At the r2SCAN+rVV10 level, trigonal Ge2Sb2S5 (P-3m1, trigonal) shows a ρ of 4.44 g/cc, an E_compound − E_competing phases of 141 meV/atom, an atomisation energy per atom of 3.42 eV atom⁻¹ and a density of states at the Fermi level of 0.12 per eV per atom.
According to DFT-r2SCAN, cubic Yb2ZnSe4 (Fd-3m, cubic) has a ρ of 6.61 g/cc, an E_compound − E_competing phases of 97 meV/atom and an atomisation energy per atom of 3.76 eV atom⁻¹.
According to DFT-r2SCAN, trigonal NaGaP (P-3m1, trigonal) has a ρ of 2.83 g/cc, an E_compound − E_competing phases of 94 meV/atom, an atomisation energy per atom of 2.85 eV atom⁻¹ and a density of states at the Fermi level of 0.03 per eV per atom.
At the r2SCAN+rVV10 level, SbTeSe4 (P2/m) shows a ρ of 5.79 g/cc, an atomisation energy per atom of 2.77 eV atom⁻¹ and a density of states at the Fermi level of 0.38 per eV per atom.
According to DFT-r2SCAN, rhombohedral sodium metathioborate (R-3c, rhombohedral) has a ρ of 1.99 g/cc, an E_compound − E_competing phases of 3 meV/atom and an atomisation energy per atom of 4.20 eV atom⁻¹.
At the DFT-r2SCAN level, tetragonal Sc2S (P4/nmm, tetragonal) shows a ρ of 3.28 g/cc, an E_compound − E_competing phases of 21 meV/atom, an atomisation energy per atom of 5.06 eV atom⁻¹ and a density of states at the Fermi level of 0.45 per eV per atom.
At the DFT-r2SCAN level, Sc2IrO6 (P42/mnm) shows a ρ of 5.98 g/cc, an E_compound − E_competing phases of 47 meV/atom and an atomisation energy per atom of 6.00 eV atom⁻¹.
According to DFT-r2SCAN, trigonal Hf3N2 (P-3m1, trigonal) (spin-restricted) has a ρ of 13.57 g/cc, an atomisation energy per atom of 7.31 eV atom⁻¹ and a density of states at the Fermi level of 0.506 per eV per atom.
At the DFT-r2SCAN level, YNiAg (Cmcm) shows a ρ of 7.43 g/cc, an E_compound − E_competing phases of 1 meV/atom, an atomisation energy per atom of 4.22 eV atom⁻¹ and a density of states at the Fermi level of 0.67 per eV per atom.
At the DFT-r2SCAN level, LiCu2O2 (Pnma) shows a ρ of 5.51 g/cc, an E_compound − E_competing phases of -15 meV/atom and an atomisation energy per atom of 4.11 eV atom⁻¹.
At the DFT-r2SCAN level, rhombohedral Fe6CoGe (R-3m, rhombohedral) shows a ρ of 8.20 g/cc, an E_compound − E_competing phases of 20 meV/atom, an atomisation energy per atom of 4.66 eV atom⁻¹ and a density of states at the Fermi level of 0.54 per eV per atom.
According to DFT-r2SCAN, tetragonal Sc2SiS (I4_1/amd, tetragonal) has a ρ of 3.25 g/cc, an E_compound − E_competing phases of 62 meV/atom, an atomisation energy per atom of 5.36 eV atom⁻¹ and a density of states at the Fermi level of 0.18 per eV per atom.
According to DFT-r2SCAN, rhombohedral ScZrNi2Sn2 (R3m, rhombohedral) has a ρ of 7.09 g/cc, an E_compound − E_competing phases of 9 meV/atom, an atomisation energy per atom of 4.95 eV atom⁻¹ and a density of states at the Fermi level of 0.59 per eV per atom.
According to r2SCAN+rVV10, CaPdSn (Pnma) has a ρ of 6.57 g/cc, an E_compound − E_competing phases of -45 meV/atom, an atomisation energy per atom of 4.23 eV atom⁻¹ and a density of states at the Fermi level of 0.37 per eV per atom.
At the DFT-r2SCAN level, Ag4TeSe5 (I4/m) shows a ρ of 7.24 g/cc, an E_compound − E_competing phases of 16 meV/atom, an atomisation energy per atom of 2.72 eV atom⁻¹ and a density of states at the Fermi level of 0.45 per eV per atom.
According to r2SCAN+rVV10, orthorhombic Bi4O4Se3 (Amm2, orthorhombic) has a ρ of 8.78 g/cc, an E_compound − E_competing phases of 55 meV/atom and an atomisation energy per atom of 3.66 eV atom⁻¹.
At the DFT-PBEsol level, tetragonal Ti2V (I4/mmm, tetragonal) shows a ρ of 5.30 g/cc, an E_compound − E_competing phases of 101 meV/atom and a density of states at the Fermi level of 1.88 per eV per atom.
According to DFT-r2SCAN, Cd2ZnSe2S (Cm) has a ρ of 5.22 g/cc, an E_compound − E_competing phases of 30 meV/atom and an atomisation energy per atom of 2.74 eV atom⁻¹.
According to r2SCAN+rVV10, triclinic Ba3Si2B6O16 (P-1, triclinic) has a ρ of 4.29 g/cc, an E_compound − E_competing phases of -18 meV/atom and an atomisation energy per atom of 6.71 eV atom⁻¹.
According to r2SCAN+rVV10, Mg2CdS3 (Cc) has a ρ of 3.06 g/cc, an E_compound − E_competing phases of 39 meV/atom and an atomisation energy per atom of 3.72 eV atom⁻¹.
At the DFT-r2SCAN level, orthorhombic Gd7Ir2Se2 (Imm2, orthorhombic) shows a ρ of 9.59 g/cc, an E_compound − E_competing phases of 27 meV/atom, an atomisation energy per atom of 5.42 eV atom⁻¹ and a density of states at the Fermi level of 0.55 per eV per atom.
According to r2SCAN+rVV10, CuAu-type In0.5Ga0.5As has a ρ of 5.50 g/cc, an E_compound − E_competing phases of 23 meV/atom and an atomisation energy per atom of 3.33 eV atom⁻¹.
According to r2SCAN+rVV10, tetragonal tristrontium aluminate (I4/mmm, tetragonal) has a ρ of 4.88 g/cc, an E_compound − E_competing phases of 26 meV/atom and an atomisation energy per atom of 6.00 eV atom⁻¹.
According to r2SCAN+rVV10, orthorhombic Pm6ZnSe4 (Cmcm, orthorhombic) has a ρ of 6.94 g/cc, an E_compound − E_competing phases of 37 meV/atom and a density of states at the Fermi level of 0.56 per eV per atom.
At the r2SCAN+rVV10 level, Ba4Mg (C2/m) shows a ρ of 3.30 g/cc, an E_compound − E_competing phases of 25 meV/atom, an atomisation energy per atom of 2.15 eV atom⁻¹ and a density of states at the Fermi level of 0.81 per eV per atom.
At the DFT-r2SCAN level, SrEr2O4 (Pnma) shows a ρ of 8.13 g/cc and an E_compound − E_competing phases of -17 meV/atom.
According to DFT-r2SCAN, YMgGa3 (Cmcm) has a ρ of 5.20 g/cc, an E_compound − E_competing phases of 6 meV/atom, an atomisation energy per atom of 3.40 eV atom⁻¹ and a density of states at the Fermi level of 0.37 per eV per atom.
At the r2SCAN+rVV10 level, trigonal Cd2ZnTe2Se (P3m1, trigonal) shows a ρ of 5.71 g/cc, an E_compound − E_competing phases of 37 meV/atom and an atomisation energy per atom of 2.59 eV atom⁻¹.
At the r2SCAN+rVV10 level, rhombohedral CrGeS3 (R-3, rhombohedral) shows a ρ of 3.79 g/cc, an E_compound − E_competing phases of 30 meV/atom and an atomisation energy per atom of 4.07 eV atom⁻¹.
At the DFT-r2SCAN level, ZrTiN (I41md) shows a ρ of 5.79 g/cc, an E_compound − E_competing phases of 93 meV/atom, an atomisation energy per atom of 6.38 eV atom⁻¹ and a density of states at the Fermi level of 0.43 per eV per atom.
At the r2SCAN+rVV10 level, orthorhombic Dy2TeSe2 (Immm, orthorhombic) shows a ρ of 6.44 g/cc and an E_compound − E_competing phases of 12 meV/atom.
According to DFT-r2SCAN, tetragonal Gd4Co3Ga16 (P4/mmm, tetragonal) has a ρ of 8.02 g/cc, an E_compound − E_competing phases of -12 meV/atom, an atomisation energy per atom of 3.79 eV atom⁻¹ and a density of states at the Fermi level of 0.18 per eV per atom.